Relaxed structures from a DFT study of these cases:
- an O vacancy with added 2 H near the interface of Si4O5N2 on Si(001)
- an O vacancy near the interface of Si4O5N2 on Si(001)

They can include metastable forms and reference structures, such as a clean host or a free molecule. Learned potentials proposed many of the starting structures, and made any amorphous part.

A periodic cell (H8N22O53Si154, charge +2), relaxed in r2SCAN:
237
Lattice="11.5491 0 0 0 11.5491 0 -0.5436 -0.5228 28.8671" pbc="T T T"
O 10.903 7.309 0.135
O 3.301 11.324 0.322
O 0.393 11.351 0.289
Si 10.301 11.428 0.507
Si 9.293 3.845 0.561
O 5.15 6.032 0.577
Si 4.564 7.54 0.647
Si 4.941 11.265 0.639
Si 2.186 3.56 0.66
Si 5.184 3.289 0.829
Si 9.47 7.453 1.007
Si 2.268 7.585 1.024
Si 1.842 11.35 1.118
Si 9.56 1.795 1.813
O 5.563 8.08 1.815
Si 5.472 5.245 2.027
Si 1.792 5.523 2.029
Si 9.553 9.585 1.961
Si 5.484 1.466 2.139
Si 1.834 1.824 2.231
Si 9.39 5.515 2.222
Si 5.538 9.664 2.285
Si 1.816 9.424 2.38
Si 7.585 1.719 3.263
Si 11.353 1.857 3.413
Si 7.395 5.601 3.406
Si 11.408 5.554 3.433
Si 7.618 9.648 3.39
Si 3.654 5.559 3.503
Si 11.339 9.451 3.515
Si 3.694 1.722 3.63
Si 3.691 9.561 3.735
Si 7.501 3.647 4.729
Si 7.504 7.603 4.699
Si 7.587 -0.07 4.817
Si 11.36 7.495 4.814
Si 11.366 11.443 4.783
Si 3.704 3.683 4.912
Si 11.383 3.697 4.863
Si 3.702 7.509 4.871
Si 3.646 11.442 5.048
Si 9.411 7.524 6.134
Si 1.754 3.675 6.237
Si 5.649 3.664 6.211
Si 9.418 3.693 6.16
Si 1.743 7.527 6.187
Si 5.646 7.547 6.178
Si 5.662 11.418 6.218
Si 9.481 11.435 6.191
Si 1.674 11.426 6.252
Si 5.656 5.617 7.546
Si 9.425 5.62 7.536
Si 1.721 9.467 7.537
Si 5.626 9.471 7.546
Si 9.451 9.469 7.507
Si 1.737 1.77 7.613
Si 5.633 1.758 7.589
Si 9.461 1.784 7.567
Si 1.754 5.62 7.576
Si 3.693 1.741 8.926
Si 7.544 1.748 8.937
Si 3.709 5.621 8.912
Si 7.541 5.618 8.942
Si 11.362 5.62 8.919
Si 3.664 9.484 8.873
Si 7.545 9.477 8.905
Si 11.366 9.473 8.9
Si 11.373 1.767 8.952
Si -0.163 -0.173 10.306
Si 3.686 -0.183 10.291
Si 7.536 -0.172 10.313
Si -0.165 3.683 10.285
Si 3.698 3.668 10.263
Si 7.531 3.67 10.267
Si -0.162 7.572 10.265
Si 3.675 7.581 10.253
Si 7.541 7.568 10.273
Si 1.778 3.644 11.63
Si 9.446 3.627 11.604
Si 5.616 3.673 11.63
Si 1.759 7.541 11.647
Si 5.599 7.639 11.611
Si 9.474 7.593 11.617
Si 1.779 -0.189 11.676
Si 5.595 -0.173 11.678
Si 9.465 -0.17 11.675
Si 9.49 5.597 12.824
Si 5.56 5.677 12.858
Si 1.767 1.736 13.044
Si 9.453 1.747 13.045
Si 5.594 1.755 13.028
Si 1.764 5.57 12.961
Si 1.812 9.443 13.067
Si 5.647 9.495 13.116
Si 9.46 9.477 13.064
Si 7.546 5.754 14.051
Si -0.217 5.422 14.239
Si 3.706 5.643 14.306
Si -0.168 1.675 14.411
Si 7.513 1.726 14.404
Si 3.691 1.798 14.428
Si -0.146 9.403 14.387
Si 3.727 9.446 14.501
Si 7.591 9.576 14.533
Si 7.389 3.865 15.335
Si -0.128 7.35 15.521
Si 7.591 7.496 15.638
Si -0.19 -0.258 15.8
Si 3.748 -0.121 15.796
Si -0.236 3.571 15.798
Si 3.639 3.778 15.764
Si 3.75 7.468 15.837
Si 7.627 -0.048 16.05
Si 9.145 3.808 16.794
Si 5.648 4.432 16.813
Si 5.773 6.783 16.91
Si 1.707 6.875 16.87
Si 9.553 7.014 16.86
Si 1.755 0.163 16.988
Si 1.702 4.378 17.015
H 1.755 1.666 17.069
Si 5.583 -0.071 17.29
Si 9.662 -0.095 17.459
N 9.499 5.334 17.564
O 8.331 2.729 17.818
O 1.357 7.824 18.189
O 5.362 10.092 18.216
N 5.644 1.325 18.422
O 6.09 3.956 18.38
O 10.196 1.06 18.543
O 6.247 6.974 18.498
N 9.834 7.579 18.533
O 9.475 10.174 18.464
Si 6.901 2.559 18.593
O 1.849 3.826 18.602
Si 9.905 5.972 19.069
Si 1.83 -0.097 19.305
Si 9.408 8.922 19.47
Si 4.415 9.92 19.542
N 3.541 -0.125 19.614
Si 1.774 8.398 19.624
O 3.385 8.656 19.558
Si 4.525 1.298 19.771
N 1.002 1.445 19.91
Si 1.898 2.921 19.92
H 7.993 4.88 19.894
Si 7.054 7.099 19.867
Si 10.818 1.283 20.026
N 1.14 9.983 20.018
O 7.387 2.323 20.12
N 8.428 5.777 20.136
N 7.817 8.616 20.061
N 3.44 2.514 20.539
O 1.252 7.12 20.62
Si 0.156 5.895 20.67
O 7.526 -0.317 20.769
O 10.364 9.024 20.823
O 5.403 9.653 20.799
O 10.13 2.5 20.883
O 1.07 4.258 20.939
H 6.102 6.771 20.923
O 10.586 -0.01 20.954
Si 6.999 9.735 21.082
Si 7.021 1.166 21.226
Si -0.098 10.196 21.207
N 5.339 1.157 21.328
H 0.819 3.972 21.836
Si 8.947 5.625 21.877
N 10.661 5.929 22.034
H 2.858 0.511 22.064
Si 3.85 1.586 22.072
O 8.577 4.111 22.233
Si 9.235 2.621 22.271
O 7.984 1.603 22.45
O 7.998 6.723 22.521
O 7.303 9.296 22.617
O 0.595 10.371 22.659
O 5.59 7.474 23.362
Si 7.172 7.855 23.352
O 10.186 2.443 23.542
O 3.925 2.047 23.624
H 1.641 5.851 23.72
Si 10.925 6.263 23.75
O 10.698 7.85 23.988
Si 1.021 10.891 24.171
N 0.848 5.576 24.298
O 3.184 8.082 24.347
O 2.52 -0.06 24.369
H 7.077 4.321 24.375
O 9.608 5.576 24.412
O 0.043 0.548 24.595
Si 4.677 7.533 24.708
Si 3.574 1.057 24.927
Si 10.489 1.665 24.943
N 7.802 7.761 24.927
N 0.86 9.481 25.12
N 7.082 4.966 25.15
Si 8.343 6.1 25.332
Si 10.869 8.794 25.323
O 4.913 0.302 25.42
O 4.582 6.034 25.353
O 9.764 9.95 25.436
O 9.194 0.943 25.584
Si 2.179 8.516 25.58
N 5.353 8.641 25.828
O 11.017 2.788 25.953
Si 1.333 5.577 25.994
N 7.254 10.572 26.027
O 3.006 1.979 26.12
Si 7.033 8.855 26.058
Si 5.706 5.152 26.165
O 1.847 7.086 26.271
Si 8.876 11.047 26.257
O 2.46 4.49 26.391
O 10.868 7.88 26.644
O 2.945 9.431 26.648
Si 5.919 -0.055 26.668
N 5.081 3.682 26.788
N 8.844 6.16 26.938
Si 3.385 3.304 27.021
N -0.037 5.25 26.962
Si 4.431 9.132 27.188
O 6.492 1.323 27.297
Si -0.406 3.606 27.34
O 6.273 6.063 27.391
Si 10.434 6.51 27.409
O 7.446 8.392 27.56
O 9.217 11.043 27.838
Si 6.067 2.771 27.937
N 5.09 10.562 27.886
Si 7.605 6.802 27.962
O 0.718 2.847 28.194
O 4.341 7.903 28.209
O 9.862 3.582 28.282
O 7.415 3.478 28.482
H 1.192 7.3 28.54
N 3.179 2.994 28.727

A periodic cell (H8N22O53Si154, charge +2), relaxed in HSE06:
237
Lattice="11.5491 0 0 0 11.5491 0 -0.5436 -0.5228 28.8671" pbc="T T T"
O 10.907 7.27 0.157
O 3.302 11.324 0.339
O 0.392 11.354 0.319
Si 10.302 11.422 0.527
Si 9.298 3.837 0.578
O 5.172 6.038 0.606
Si 4.94 11.259 0.641
Si 2.192 3.568 0.664
Si 4.583 7.542 0.676
Si 5.181 3.3 0.836
Si 9.469 7.441 1
Si 2.282 7.583 1.038
Si 1.845 11.353 1.133
Si 9.566 1.791 1.831
O 5.559 8.082 1.859
Si 1.798 5.524 2.044
Si 9.556 9.574 1.969
Si 5.482 1.468 2.139
Si 5.473 5.246 2.051
Si 1.842 1.831 2.238
Si 9.381 5.514 2.234
Si 5.535 9.671 2.303
Si 1.819 9.424 2.389
Si 7.584 1.721 3.269
Si 11.361 1.862 3.423
Si 7.394 5.601 3.429
Si 11.406 5.559 3.439
Si 7.621 9.652 3.398
Si 3.653 5.564 3.519
Si 11.341 9.451 3.524
Si 3.699 1.728 3.638
Si 3.689 9.569 3.749
Si 7.5 3.645 4.742
Si 7.503 7.61 4.709
Si 7.587 -0.065 4.824
Si 11.361 7.497 4.823
Si 11.369 11.447 4.788
Si 3.706 3.687 4.923
Si 11.384 3.703 4.87
Si 3.702 7.516 4.882
Si 3.645 11.451 5.059
Si 9.411 7.53 6.14
Si 9.483 -0.106 6.195
Si 1.754 3.681 6.244
Si 5.649 3.668 6.223
Si 9.418 3.697 6.167
Si 1.742 7.534 6.196
Si 5.646 7.555 6.188
Si 5.662 11.425 6.225
Si 1.672 11.434 6.26
Si 9.424 5.627 7.539
Si 1.72 9.476 7.543
Si 9.452 9.478 7.508
Si 1.735 1.778 7.621
Si 5.631 1.762 7.599
Si 9.461 1.791 7.574
Si 1.754 5.627 7.583
Si 5.654 5.624 7.552
Si 5.624 9.48 7.553
Si 3.691 1.748 8.935
Si 7.543 1.755 8.944
Si 3.708 5.63 8.919
Si 7.54 5.627 8.944
Si 11.359 5.629 8.921
Si 3.662 9.495 8.879
Si 7.547 9.489 8.905
Si 11.364 9.485 8.901
Si 11.371 1.776 8.959
Si -0.167 -0.165 10.31
Si 3.681 -0.174 10.301
Si 7.535 -0.165 10.317
Si -0.168 3.695 10.287
Si 3.697 3.678 10.268
Si 7.527 3.68 10.268
Si -0.165 7.585 10.263
Si 3.672 7.592 10.257
Si 7.541 7.58 10.27
Si 9.442 3.636 11.604
Si 1.774 3.657 11.631
Si 5.616 3.686 11.635
Si 1.752 7.555 11.647
Si 9.471 7.605 11.615
Si 5.601 7.659 11.606
Si 1.77 -0.179 11.684
Si 5.596 -0.163 11.682
Si 9.462 -0.16 11.679
Si 9.491 5.609 12.818
Si 5.56 5.701 12.85
Si 1.755 1.751 13.045
Si 5.595 1.766 13.029
Si 9.449 1.758 13.046
Si 1.762 5.586 12.958
Si 1.806 9.451 13.074
Si 5.641 9.505 13.123
Si 9.453 9.485 13.065
Si 7.547 5.767 14.044
Si -0.221 5.413 14.235
Si 3.708 5.677 14.294
Si -0.179 1.687 14.417
Si 7.514 1.74 14.407
Si 3.685 1.809 14.413
Si -0.158 9.412 14.389
Si 3.72 9.465 14.508
Si 7.588 9.602 14.538
Si 7.388 3.884 15.333
Si -0.123 7.344 15.509
Si 7.56 7.513 15.63
Si 3.64 3.803 15.712
Si -0.2 -0.25 15.799
Si 3.726 -0.097 15.792
Si -0.243 3.584 15.81
Si 3.741 7.485 15.848
Si 7.615 -0.027 16.062
Si 9.13 3.823 16.807
Si 5.633 4.437 16.794
Si 9.527 6.956 16.798
Si 5.764 6.78 16.92
Si 1.702 6.868 16.886
Si 1.736 0.18 16.99
H 1.707 1.678 17.005
Si 1.729 4.348 17.006
Si 5.555 -0.036 17.288
Si 9.662 -0.078 17.466
N 9.485 5.361 17.595
O 8.307 2.744 17.811
O 1.274 7.867 18.183
O 5.339 10.116 18.189
N 5.612 1.347 18.416
O 6.065 3.963 18.355
H 11.006 7.867 18.381
O 9.507 10.149 18.442
O 1.995 3.675 18.487
O 6.289 6.96 18.491
N 10.014 7.614 18.55
O 10.184 1.055 18.56
Si 6.872 2.571 18.587
Si 10.004 5.912 19.117
Si 1.813 -0.05 19.317
O 3.369 8.666 19.496
Si 9.398 8.98 19.526
Si 4.39 9.941 19.51
N 3.526 -0.108 19.601
Si 1.769 8.396 19.642
Si 4.493 1.328 19.779
N 1.002 1.48 19.91
H 8.076 4.927 19.896
Si 7.074 7.075 19.875
Si 10.833 1.303 20.039
Si 1.872 3.024 19.963
N 7.819 8.614 20.029
N 1.143 9.994 20.025
O 7.361 2.329 20.105
N 8.494 5.832 20.132
N 3.424 2.529 20.559
O 1.254 7.105 20.581
O 7.501 -0.314 20.748
Si 0.294 5.738 20.71
O 5.388 9.633 20.749
O 1.121 4.306 20.776
O 10.365 9.058 20.843
O 10.104 2.491 20.885
H 6.107 6.745 20.915
O 10.598 -0.002 20.952
Si 6.972 9.741 21.053
Si 6.998 1.176 21.212
Si -0.075 10.225 21.226
N 5.32 1.16 21.32
Si 9.001 5.647 21.922
N 10.713 5.922 22.024
H 2.857 0.523 22.078
Si 3.835 1.613 22.07
O 8.571 4.127 22.185
Si 9.218 2.633 22.266
O 7.962 1.618 22.429
O 7.995 6.764 22.46
O 7.274 9.297 22.579
O 0.599 10.388 22.679
Si 7.163 7.86 23.327
O 5.588 7.47 23.355
O 3.94 2.054 23.629
O 10.124 2.451 23.569
Si 10.966 6.204 23.735
H 1.091 4.611 23.804
O 10.816 7.762 24.122
Si 1.02 10.92 24.19
N 0.822 5.444 24.309
O 9.531 5.596 24.269
O 3.21 8.118 24.343
O 2.517 -0.032 24.378
H 7.074 4.336 24.367
O 0.039 0.579 24.594
Si 4.683 7.534 24.706
Si 3.591 1.067 24.925
N 7.801 7.774 24.897
Si 10.471 1.676 24.956
N 7.085 4.977 25.143
N 0.876 9.519 25.146
Si 8.347 6.116 25.292
O 4.916 0.29 25.421
O 4.596 6.047 25.37
Si 10.913 8.789 25.396
O 9.775 9.921 25.463
O 9.207 0.923 25.616
Si 2.188 8.519 25.558
N 5.364 8.636 25.833
O 10.996 2.803 25.97
Si 1.338 5.549 25.97
Si 7.041 8.855 26.045
N 7.261 10.571 26.036
O 3.039 1.985 26.127
Si 5.722 5.159 26.168
O 1.779 7.082 26.179
Si 8.888 11.027 26.278
O 2.473 4.483 26.383
Si 5.916 -0.064 26.67
O 2.948 9.369 26.68
N 5.096 3.694 26.802
O 10.902 7.939 26.757
N 8.891 6.183 26.888
Si 3.402 3.311 27.026
N -0.008 5.257 26.997
Si 4.446 9.11 27.199
O 6.467 1.317 27.308
Si -0.407 3.619 27.358
O 6.315 6.051 27.393
Si 10.468 6.522 27.427
O 7.473 8.386 27.537
Si 6.068 2.768 27.946
Si 7.648 6.801 27.927
N 5.088 10.551 27.891
O 9.217 11.025 27.861
O 0.714 2.851 28.21
O 4.382 7.897 28.242
O 9.868 3.596 28.308
O 7.423 3.445 28.502
H 1.221 7.282 28.545
N 3.182 3.01 28.731

A periodic cell (H8N22O53Si154, charge +2), relaxed in HSE06:
237
Lattice="11.5491 0 0 0 11.5491 0 -0.5436 -0.5228 28.8671" pbc="T T T"
O 10.906 7.317 0.157
O 0.397 11.348 0.309
O 3.304 11.311 0.325
Si 10.308 11.416 0.527
Si 9.293 3.816 0.58
O 5.161 6.019 0.6
Si 4.941 11.246 0.639
Si 2.193 3.548 0.682
Si 4.585 7.527 0.675
Si 5.182 3.276 0.849
Si 9.469 7.454 1.025
Si 2.287 7.568 1.044
Si 1.849 11.341 1.126
Si 9.567 1.778 1.836
O 5.582 8.072 1.834
Si 5.478 5.232 2.047
Si 9.558 9.583 1.983
Si 5.487 1.446 2.146
Si 1.808 5.51 2.05
Si 1.844 1.811 2.246
Si 9.401 5.505 2.224
Si 5.543 9.657 2.296
Si 1.82 9.415 2.384
Si 7.588 1.709 3.274
Si 11.362 1.851 3.426
Si 11.415 5.548 3.442
Si 7.407 5.589 3.416
Si 7.622 9.647 3.402
Si 3.665 5.553 3.521
Si 11.347 9.445 3.527
Si 3.704 1.715 3.642
Si 3.695 9.555 3.74
Si 7.509 3.639 4.738
Si 7.512 7.597 4.703
Si 7.593 -0.074 4.829
Si 11.367 7.488 4.821
Si 11.374 11.439 4.79
Si 3.714 3.676 4.923
Si 11.39 3.693 4.871
Si 3.709 7.506 4.88
Si 3.651 11.435 5.055
Si 9.417 7.522 6.137
Si 1.761 3.675 6.242
Si 5.659 3.663 6.219
Si 9.425 3.691 6.166
Si 1.748 7.525 6.19
Si 5.655 7.546 6.182
Si 5.668 11.417 6.223
Si 9.49 11.435 6.196
Si 1.679 11.426 6.257
Si 5.663 5.619 7.549
Si 9.432 5.621 7.538
Si 1.724 9.466 7.535
Si 5.633 9.471 7.547
Si 9.459 9.469 7.506
Si 1.741 1.772 7.614
Si 5.642 1.758 7.592
Si 9.47 1.784 7.571
Si 1.76 5.621 7.579
Si 3.699 1.746 8.919
Si 7.552 1.75 8.939
Si 3.716 5.627 8.911
Si 7.548 5.624 8.943
Si 11.368 5.625 8.92
Si 3.667 9.488 8.865
Si 7.554 9.482 8.902
Si 11.372 9.478 8.897
Si -0.169 1.772 8.954
Si 3.68 7.59 10.246
Si -0.156 -0.169 10.303
Si 3.686 -0.177 10.278
Si 7.543 -0.169 10.31
Si -0.157 3.69 10.284
Si 3.705 3.672 10.253
Si 7.539 3.676 10.265
Si -0.156 7.581 10.262
Si 7.548 7.577 10.27
Si 9.455 3.638 11.601
Si 1.79 3.654 11.621
Si 5.62 3.68 11.619
Si 1.765 7.556 11.641
Si 9.48 7.606 11.614
Si 5.603 7.656 11.599
Si 1.786 -0.177 11.669
Si 5.593 -0.17 11.658
Si 9.473 -0.162 11.67
Si 9.499 5.612 12.817
Si 5.56 5.691 12.833
Si 1.778 5.583 12.944
Si 1.77 1.749 13.037
Si 5.59 1.755 13.004
Si 9.458 1.756 13.036
Si 1.827 9.46 13.061
Si 5.645 9.512 13.106
Si 9.466 9.489 13.062
Si 7.542 5.769 14.024
Si -0.199 5.435 14.221
Si 3.717 5.668 14.288
Si -0.165 1.695 14.405
Si 7.504 1.723 14.374
Si 3.697 1.805 14.412
Si -0.13 9.429 14.375
Si 3.735 9.46 14.507
Si 7.586 9.61 14.517
Si 7.354 3.863 15.279
Si -0.059 7.367 15.491
Si 7.582 7.522 15.591
Si 3.646 3.798 15.718
Si -0.177 -0.235 15.792
Si 3.753 -0.101 15.797
Si -0.239 3.6 15.786
Si 3.775 7.474 15.841
Si 7.627 -0.019 16.046
Si 9.104 3.816 16.727
Si 9.578 7.072 16.743
Si 5.644 4.444 16.785
Si 5.804 6.792 16.924
Si 1.739 6.862 16.886
Si 1.76 0.198 16.986
H 1.747 1.699 17.007
Si 1.726 4.36 16.998
Si 5.583 -0.031 17.302
N 9.403 5.384 17.432
Si 9.677 -0.05 17.451
O 8.319 2.759 17.779
O 1.384 7.776 18.228
O 5.363 10.132 18.22
O 6.06 3.959 18.338
N 5.647 1.357 18.422
N 9.781 7.623 18.434
O 9.48 10.215 18.44
O 10.224 1.097 18.531
O 1.931 3.744 18.525
O 6.275 6.98 18.503
Si 6.908 2.6 18.593
Si 9.553 6.045 18.933
Si 1.842 -0.037 19.314
Si 9.384 8.954 19.428
H 11.071 5.57 19.546
Si 4.423 9.966 19.549
N 3.55 -0.083 19.614
Si 1.805 8.408 19.638
O 3.406 8.689 19.558
Si 4.531 1.345 19.773
N 1.028 1.496 19.92
Si 7.08 7.1 19.887
Si 10.854 1.315 20.018
Si 1.902 3.029 19.971
N 7.8 8.667 20.028
N 1.17 10.002 20.007
O 7.409 2.319 20.101
N 8.427 5.903 20.143
N 3.456 2.55 20.553
O 1.309 7.128 20.666
O 7.537 -0.297 20.819
Si 0.434 5.758 20.841
O 10.376 9.037 20.759
O 5.4 9.702 20.812
O 10.611 0.004 20.92
O 10.146 2.502 20.889
O 1.216 4.324 20.884
H 6.112 6.857 20.957
Si 6.999 9.753 21.078
Si 7.031 1.196 21.224
Si -0.091 10.207 21.163
N 5.351 1.196 21.326
Si 8.952 5.633 21.741
N 10.714 5.895 22.014
H 2.879 0.544 22.069
Si 3.861 1.63 22.057
O 8.634 4.147 22.236
Si 9.249 2.65 22.256
O 7.988 1.651 22.449
O 8.097 6.701 22.578
O 7.304 9.268 22.605
O 0.575 10.366 22.643
Si 7.214 7.83 23.334
O 5.638 7.42 23.375
O 3.94 2.065 23.627
O 10.173 2.462 23.562
H 1.621 5.517 23.738
Si 10.848 6.243 23.694
O 10.852 7.794 24.043
Si 1.025 10.91 24.132
H 0.569 4.348 24.186
N 0.8 5.338 24.319
O 3.232 8.077 24.317
O 2.522 -0.044 24.353
H 7.071 4.365 24.356
O 9.641 5.559 24.483
O 0.051 0.559 24.578
Si 4.717 7.512 24.703
Si 3.591 1.063 24.906
Si 10.492 1.663 24.937
N 7.832 7.762 24.927
N 0.891 9.509 25.109
N 7.093 4.963 25.168
Si 8.344 6.105 25.347
O 4.911 0.288 25.423
O 4.59 6.024 25.374
Si 10.92 8.796 25.36
Si 2.21 8.53 25.515
O 9.79 9.926 25.452
O 9.232 0.93 25.625
N 5.374 8.622 25.829
O 11.056 2.807 25.933
N 7.27 10.566 26.033
O 3.025 1.984 26.108
Si 1.339 5.546 26.117
O 1.77 7.067 26.091
Si 7.053 8.848 26.054
Si 5.723 5.143 26.182
Si 8.897 11.029 26.275
O 2.472 4.476 26.424
Si 5.919 -0.072 26.666
O 10.896 7.886 26.681
O 2.957 9.347 26.658
N 5.093 3.676 26.809
Si 3.412 3.273 27.045
N -0.044 5.237 27.017
N 8.852 6.168 26.953
Si 4.455 9.094 27.196
O 6.474 1.306 27.307
Si -0.417 3.572 27.361
O 6.292 6.048 27.408
Si 10.428 6.525 27.438
O 7.449 8.386 27.559
N 5.09 10.537 27.882
O 9.227 11.012 27.855
Si 6.066 2.75 27.959
Si 7.612 6.806 27.976
O 0.715 2.844 28.218
O 4.362 7.875 28.226
O 9.833 3.515 28.258
O 7.406 3.445 28.522
H 1.237 7.249 28.538
N 3.18 2.976 28.739

A periodic cell (H8N22O53Si154, charge +1, net moment 1 μB), relaxed in HSE06:
237
Lattice="11.5491 0 0 0 11.5491 0 -0.5436 -0.5228 28.8671" pbc="T T T"
O 10.915 7.299 0.123
O 0.4 11.345 0.309
O 3.306 11.309 0.323
Si 10.31 11.413 0.517
Si 9.299 3.817 0.569
O 5.174 6.021 0.603
Si 4.945 11.242 0.631
Si 2.202 3.556 0.668
Si 4.592 7.527 0.674
Si 5.188 3.285 0.831
Si 9.48 7.442 0.993
Si 2.291 7.57 1.032
Si 1.853 11.342 1.125
Si 9.568 1.777 1.827
O 5.571 8.07 1.85
Si 5.482 5.231 2.049
Si 1.809 5.512 2.044
Si 9.562 9.57 1.966
Si 5.485 1.452 2.132
Si 1.848 1.817 2.237
Si 9.4 5.505 2.215
Si 5.54 9.659 2.298
Si 1.823 9.414 2.381
Si 7.585 1.71 3.267
Si 11.363 1.851 3.419
Si 11.413 5.547 3.436
Si 7.41 5.59 3.417
Si 7.625 9.643 3.396
Si 3.664 5.552 3.52
Si 11.346 9.442 3.52
Si 3.705 1.716 3.637
Si 3.693 9.556 3.744
Si 7.506 3.637 4.738
Si 7.509 7.597 4.705
Si 7.589 -0.075 4.824
Si 11.362 7.486 4.818
Si 11.37 11.438 4.787
Si 3.709 3.675 4.924
Si 11.386 3.692 4.868
Si 3.705 7.505 4.882
Si 3.647 11.439 5.057
Si 9.413 7.521 6.14
Si 1.754 3.673 6.243
Si 5.654 3.661 6.222
Si 9.42 3.688 6.168
Si 1.742 7.522 6.191
Si 5.651 7.544 6.186
Si 5.664 11.416 6.226
Si 9.484 11.434 6.196
Si 1.673 11.426 6.259
Si 9.424 5.619 7.543
Si 1.714 9.464 7.537
Si 9.45 9.468 7.511
Si 1.73 1.771 7.62
Si 5.634 1.756 7.601
Si 9.46 1.782 7.576
Si 1.751 5.618 7.583
Si 5.656 5.617 7.556
Si 5.625 9.47 7.553
Si 3.686 1.743 8.929
Si 3.705 5.623 8.918
Si 11.358 5.623 8.927
Si 3.654 9.483 8.869
Si 7.545 9.48 8.912
Si 11.362 9.476 8.903
Si 7.544 1.749 8.952
Si 11.368 1.77 8.963
Si 7.54 5.622 8.953
Si -0.172 -0.172 10.312
Si 3.664 -0.185 10.285
Si 7.531 -0.172 10.324
Si -0.172 3.689 10.295
Si 3.693 3.671 10.267
Si 7.529 3.676 10.281
Si -0.17 7.579 10.272
Si 3.666 7.586 10.254
Si 7.537 7.574 10.284
Si 9.444 3.644 11.624
Si 1.772 3.653 11.634
Si 5.608 3.677 11.637
Si 9.469 7.603 11.631
Si 5.587 7.65 11.61
Si 1.765 -0.184 11.686
Si 5.57 -0.179 11.663
Si 9.462 -0.168 11.687
Si 1.751 7.552 11.651
Si 9.487 5.616 12.85
Si 5.545 5.691 12.854
Si 5.567 1.741 13.011
Si 1.752 5.582 12.96
Si 1.753 1.747 13.051
Si 9.447 1.754 13.051
Si 1.8 9.45 13.081
Si 5.623 9.506 13.117
Si 9.452 9.483 13.085
Si 7.524 5.779 14.053
Si -0.209 5.448 14.263
Si 3.688 5.664 14.3
Si -0.177 1.701 14.427
Si 7.484 1.698 14.373
Si 3.679 1.808 14.43
Si -0.15 9.403 14.413
Si 3.711 9.457 14.52
Si 7.561 9.601 14.529
Si 7.315 3.84 15.256
Si -0.117 7.357 15.579
Si 7.558 7.531 15.63
Si 3.617 3.803 15.743
Si -0.176 -0.239 15.8
Si 3.74 -0.101 15.811
Si -0.261 3.603 15.817
Si 3.723 7.467 15.848
Si 7.628 -0.035 16.061
Si 9.054 3.797 16.707
Si 5.631 4.457 16.783
Si 9.51 7.02 16.842
Si 5.749 6.816 16.932
Si 1.752 0.194 17.012
H 1.733 1.695 17.015
Si 1.707 6.865 16.956
Si 1.703 4.363 17.051
Si 5.582 -0.022 17.308
N 9.234 5.356 17.407
Si 9.693 -0.108 17.47
O 8.294 2.708 17.747
O 5.375 10.146 18.224
O 6.059 3.964 18.325
O 1.43 7.763 18.316
N 5.643 1.365 18.425
O 9.558 10.108 18.4
O 6.124 7.066 18.517
N 9.738 7.481 18.52
O 10.217 1.042 18.553
Si 6.9 2.603 18.589
O 1.93 3.734 18.564
Si 9.453 5.84 19.013
Si 1.849 -0.036 19.346
H 0.081 5.735 19.365
Si 9.401 8.87 19.432
N 3.561 -0.069 19.616
O 3.459 8.708 19.591
Si 4.449 9.991 19.565
Si 1.866 8.398 19.729
Si 4.536 1.355 19.783
N 1.034 1.493 19.945
Si 6.969 7.169 19.89
Si 10.862 1.292 20.034
Si 1.902 3.046 20.031
N 7.789 8.7 20.009
N 1.204 10.003 20.043
O 7.405 2.348 20.099
N 8.165 5.905 20.128
N 3.467 2.547 20.572
O 7.581 -0.256 20.828
Si 0.536 5.787 20.758
O 1.459 7.191 20.829
O 10.39 9.011 20.765
O 5.431 9.78 20.831
O 10.618 -0.02 20.933
O 10.146 2.476 20.891
O 1.295 4.308 20.99
H 5.985 7.078 20.972
Si 7.035 9.793 21.073
Si 7.046 1.227 21.228
Si -0.084 10.182 21.167
N 5.367 1.203 21.332
Si 8.939 5.657 21.631
N 10.723 5.933 21.908
H 2.907 0.535 22.086
Si 3.878 1.631 22.064
Si 9.259 2.68 22.248
O 8.672 4.179 22.208
O 7.982 1.7 22.461
O 8.148 6.721 22.572
O 7.339 9.296 22.601
O 0.571 10.353 22.657
Si 7.249 7.844 23.302
O 5.668 7.441 23.364
O 3.954 2.061 23.639
O 10.181 2.471 23.56
Si 10.841 6.27 23.585
H 1.628 5.572 23.668
O 10.853 7.814 23.996
H 0.593 4.381 24.06
Si 1.029 10.903 24.13
N 0.809 5.365 24.243
H 7.067 4.405 24.295
O 3.253 8.088 24.309
O 2.527 -0.051 24.358
O 9.68 5.58 24.452
O 0.058 0.557 24.58
Si 4.738 7.519 24.683
Si 3.599 1.052 24.903
Si 10.494 1.661 24.922
N 7.851 7.769 24.909
N 7.115 4.963 25.135
N 0.901 9.503 25.112
O 4.61 6.027 25.348
Si 8.372 6.108 25.298
Si 10.927 8.785 25.325
O 4.918 0.271 25.42
O 9.803 9.923 25.445
Si 2.22 8.52 25.503
O 9.233 0.925 25.609
N 5.388 8.618 25.825
O 11.052 2.788 25.939
Si 1.335 5.531 26.044
Si 7.069 8.841 26.037
N 7.281 10.561 26.032
O 3.04 1.965 26.117
Si 5.743 5.142 26.149
O 1.78 7.051 26.061
Si 8.908 11.024 26.261
O 2.471 4.46 26.369
O 10.902 7.872 26.647
Si 5.927 -0.082 26.659
O 2.965 9.32 26.663
N 5.102 3.679 26.786
N 8.862 6.153 26.918
Si 3.417 3.279 27.019
N -0.03 5.227 26.98
Si 4.468 9.083 27.189
O 6.472 1.3 27.303
Si -0.408 3.572 27.347
O 6.303 6.032 27.391
Si 10.438 6.51 27.399
O 7.466 8.374 27.543
O 9.237 11.015 27.845
Si 6.071 2.752 27.938
Si 7.628 6.79 27.941
N 5.096 10.53 27.879
O 0.722 2.843 28.21
O 4.39 7.872 28.232
O 9.855 3.537 28.27
O 7.419 3.435 28.5
H 1.24 7.253 28.528
N 3.188 2.998 28.722
